Computed values

DFT-r2SCAN gives La3Mg7Ga4 [C2/m, no. 12] a volumetric mass density of 4.30 g/cc, a decomposition energy (negative if stable) of 19 meV atom⁻¹, an energy of cohesion of 2.92 eV atom⁻¹ and a D(EF) of 0.41 per eV per atom.

r2SCAN with HSE06 band edges gives Hf3Ba on amorphous SiO2 (remark: a learned potential made the glass; doubtful) a p-type SBH of 6.44 eV.

r2SCAN+rVV10 predicts that LaYO3 (100) (Pnma) covered by Au (100) (Fm-3m) (remark: this method failed a lab check: work of separation) has an interfacial work of separation of 1.13 J m⁻².

r2SCAN+rVV10 with HSE06 band edges gives the NdPO4 (010) (P2_1/c)/CaF2 (110) (Fm-3m) heterojunction, lattice match 2 (remark: 4f levels left out) a valence band offset of NdPO4 with respect to CaF2 of 1.66 eV and a conduction band offset of NdPO4 with respect to CaF2 of -0.314 eV.

r2SCAN+rVV10 with HSE06 band edges predicts that a TiN (100) (Fm-3m)/SrGd2O4 (100) (Pnma) stack (remark: this method failed a lab check: a barrier's change between two metals on one substrate; 4f levels left out) has an n-type SBH of 1.55 eV and a p-type SBH of 3.54 eV.

r2SCAN+rVV10 predicts that 4H SiC (11-20) covered by PbTe (100) (Fm-3m) has an interfacial work of separation of 1.03 J m⁻², a d_min (film–substrate) of 2.20 Å and an interface dipole of -0.906 eV.

r2SCAN+rVV10 predicts that YI3 (0001) (R-3) covered by Mg3Sb2 (0001) (P-3m1) has an interfacial work of separation of 0.344 J m⁻², a d_min (film–substrate) of 3.02 Å and an interface dipole of -0.659 eV.

r2SCAN+rVV10 gives GeF2 (101) (P2_12_12_1) covered by Ta (110) (Im-3m) a d_min (film–substrate) of 2.11 Å and an interface dipole of 1.20 eV.

r2SCAN+rVV10 gives Cu3AsS4 (110) (Pmn2_1) covered by AlN (10-10) (P6_3mc) an interfacial work of separation of 0.959 J m⁻², a d_min (film–substrate) of 1.96 Å and an interface dipole of -0.340 eV.

r2SCAN+rVV10 gives NaCl (100) (Fm-3m) covered by Ba3MgNb2O9 (01-11) (P-3m1) an interfacial work of separation of 1.05 J m⁻², a d_min (film–substrate) of 2.51 Å and an interface dipole of -0.437 eV.

r2SCAN+rVV10 gives Ca2Si (100) (Pnma) covered by Ba5Nb4O15 (0001) (P-3m1) an interfacial work of separation of 1.26 J m⁻², a d_min (film–substrate) of 2.25 Å and an interface dipole of -0.443 eV.

r2SCAN+rVV10 predicts that CsSO3F [P2_1/c, no. 14] has a volumetric mass density of 3.60 g/cc, a decomposition energy (negative if stable) of -114 meV atom⁻¹ and an energy of cohesion of 4.26 eV atom⁻¹.